DFT results

detailed balance with unit sticking on optB88-vdW//rev-vdW-DF2 predicts that CO2* on Si-terminated HfSi(210) (cell axes b < c < a) (remark: the same calculation in rev-vdW-DF2 missed its lab check on binding energies) has a log10 of the desorption rate constant in s⁻¹ at 200 °C of 1.7, a log10 of the desorption rate constant in s⁻¹ at 300 °C of 4.2 and a log10 of the desorption rate constant in s⁻¹ at 400 °C of 6.0.
detailed balance with unit sticking on rev-vdW-DF2 gives a NiCl2 surface species on NiSi(010) with Ni and Si in the outermost layer (axis lengths b < a < c) (remark: this method missed its lab check on binding energies; some starts fell apart, so it may be short-lived) a log10 of the desorption rate constant in s⁻¹ at 200 °C of -23.1, a log10 of the desorption rate constant in s⁻¹ at 300 °C of -16.1 and a log10 of the desorption rate constant in s⁻¹ at 400 °C of -11.3.
detailed balance with unit sticking on r2SCAN+rVV10//rev-vdW-DF2 gives Al(CH2CHCH2)(CH3CH(CH2)CH3)2 adsorbed on the Al-terminated (100) surface of NiAl (remark: the same calculation in rev-vdW-DF2 missed its lab check on binding energies) a log10 of the desorption rate constant in s⁻¹ at 200 °C of -15.5, a log10 of the desorption rate constant in s⁻¹ at 300 °C of -9.3 and a log10 of the desorption rate constant in s⁻¹ at 400 °C of -5.1.
detailed balance with unit sticking on optB88-vdW//rev-vdW-DF2 gives Al(C2H5)2(EtCp) adsorbed on Al/Ru-terminated RuAl(110) (remark: the same calculation in rev-vdW-DF2 missed its lab check on binding energies; an adsorbate's ring lies on the surface, and has nearly left its metal) a log10 of the desorption rate constant in s⁻¹ at 200 °C of -11.8, a log10 of the desorption rate constant in s⁻¹ at 300 °C of -5.9 and a log10 of the desorption rate constant in s⁻¹ at 400 °C of -1.8.
detailed balance with unit sticking on optB88-vdW//rev-vdW-DF2 gives Al(CH3)Cl2 adsorbed on Al/Cu-terminated η2-CuAl(001) (axes b < c < a) (remark: the same calculation in rev-vdW-DF2 missed its lab check on binding energies) a log10 of the desorption rate constant in s⁻¹ at 200 °C of -4.5, a log10 of the desorption rate constant in s⁻¹ at 300 °C of -0.8 and a log10 of the desorption rate constant in s⁻¹ at 400 °C of 1.8.
detailed balance with unit sticking on optB88-vdW//rev-vdW-DF2 gives Rh(cod)Cp adsorbed on Rh(100) (cod: 1,5-cyclooctadiene) (remark: the same calculation in rev-vdW-DF2 missed its lab check on binding energies) a log10 of the desorption rate constant in s⁻¹ at 200 °C of -3.2, a log10 of the desorption rate constant in s⁻¹ at 300 °C of 0.4 and a log10 of the desorption rate constant in s⁻¹ at 400 °C of 2.9.
detailed balance with unit sticking on rev-vdW-DF2 predicts that AlCl on the Al-terminated (110) surface of D0₂₃ ZrAl3 (remark: this method missed its lab check on binding energies; some starts fell apart, so it may be short-lived) has a log10 of the desorption rate constant in s⁻¹ at 200 °C of -3.5, a log10 of the desorption rate constant in s⁻¹ at 300 °C of -0.2 and a log10 of the desorption rate constant in s⁻¹ at 400 °C of 2.0.
detailed balance with unit sticking on optB88-vdW//rev-vdW-DF2 predicts that Al(N(CH3)2)2F adsorbed on Al-terminated Ni2Al3(10-11) (remark: the same calculation in rev-vdW-DF2 missed its lab check on binding energies) has a log10 of the desorption rate constant in s⁻¹ at 200 °C of -15.9, a log10 of the desorption rate constant in s⁻¹ at 300 °C of -9.7 and a log10 of the desorption rate constant in s⁻¹ at 400 °C of -5.3.
detailed balance with unit sticking on RPBE//rev-vdW-DF2 predicts that ZnCl2 adsorbed on W(110) (remark: the same calculation in rev-vdW-DF2 missed its lab check on binding energies; some starts fell apart, so it may be short-lived) has a log10 of the desorption rate constant in s⁻¹ at 200 °C of 3.0, a log10 of the desorption rate constant in s⁻¹ at 300 °C of 5.1 and a log10 of the desorption rate constant in s⁻¹ at 400 °C of 6.5.
detailed balance with unit sticking on RPBE//rev-vdW-DF2 predicts that Al(CH3CH(CH2)CH3)I2 adsorbed on Al/Cu-terminated θ-CuAl2(101) (remark: the same calculation in rev-vdW-DF2 missed its lab check on binding energies; some starts fell apart, so it may be short-lived) has a log10 of the desorption rate constant in s⁻¹ at 200 °C of 11.6, a log10 of the desorption rate constant in s⁻¹ at 300 °C of 12.7 and a log10 of the desorption rate constant in s⁻¹ at 400 °C of 13.4.
detailed balance with unit sticking on r2SCAN+rVV10//rev-vdW-DF2 gives CH3CHO(ads) on Ni(111) (remark: the same calculation in rev-vdW-DF2 missed its lab check on binding energies) a log10 of the desorption rate constant in s⁻¹ at 200 °C of 6.0, a log10 of the desorption rate constant in s⁻¹ at 300 °C of 8.0 and a log10 of the desorption rate constant in s⁻¹ at 400 °C of 9.4.
detailed balance with unit sticking on rev-vdW-DF2 predicts that MoOBr adsorbed on Si-terminated Mo5Si3(110) (remark: this method missed its lab check on binding energies) has a log10 of the desorption rate constant in s⁻¹ at 200 °C of -35.0, a log10 of the desorption rate constant in s⁻¹ at 300 °C of -25.6 and a log10 of the desorption rate constant in s⁻¹ at 400 °C of -19.0.
detailed balance with unit sticking on RPBE//rev-vdW-DF2 predicts that Si-terminated hexagonal MoSi2(10-11) with adsorbed PH3 (remark: the same calculation in rev-vdW-DF2 missed its lab check on binding energies) has a log10 of the desorption rate constant in s⁻¹ at 200 °C of 12.8, a log10 of the desorption rate constant in s⁻¹ at 300 °C of 13.4 and a log10 of the desorption rate constant in s⁻¹ at 400 °C of 13.8.